Crystal	Case	Functional	Remark	Result
cleavage of the Si–N bond of the SiF<sub>2</sub>-NH unit of cyclic SiF<sub>2</sub>NH(SiH<sub>2</sub>NH), a cluster model of Si3N4, by F⁻ in aqueous solution	3 further explicit waters, etchant at 1 mol/L, associative path	PBE0-D3(BJ)/SMD//B3LYP-D4	this method missed its lab check; no saddle was found, so a constrained structure stands in for it	Gibbs free energy of TS3 (Si-N bond cleavage) relative to the separated reactants at 25 °C 2.0 kJ mol⁻¹
InN (P63mc) with Si on 1.39% of the In sites (4.5×10²⁰ cm⁻³)	periodic array of neutral dopants, at the undoped r2SCAN lattice, no spin-orbit coupling	r2SCAN meta-GGA	the same calculation in HSE06 missed its lab check	Fermi energy E<sub>F</sub> above the valence-band maximum (VBM) 1.312 eV; shift of the absorption edge to higher energy 1.347 eV; optical (conductivity) effective mass of electrons 0.336 m₀; ħω_p 1.35 eV